Sc8Ru3Ir2 in Pm-3m
functional: GGA-PBE
magnetic moment per atom: 0.0 μB/atom

Zr4Al3 in P6/mmm
functional: GGA-PBE
magnetic moment per atom: 0.0 μB/atom